Computed values

Compound; Space group; Functional; Remark; Result
In2AlGaAs4; P3m1; DFT (PBEsol); -; volume 25 Å³/atom
RuFe; R-3m; SevenNet-0 (machine-learned potential); not the ground state; "shear modulus (Hill average) 40.92 GPa; Young's modulus (Hill average) 117.8 GPa; Poisson's ratio (Hill average) 0.440; longitudinal speed of sound in a polycrystal 5.960 km/s; transverse speed of sound in a polycrystal 1.955 km/s; elastic Debye temperature 288.0 K"
SrNiPt; Imma; DFT (PBE); -; theoretical band gap 0.0 eV
MgLaScO4; I4mm; MACE-MPA-0+D3(BJ) (machine-learned potential); -; volume 12 Å³/atom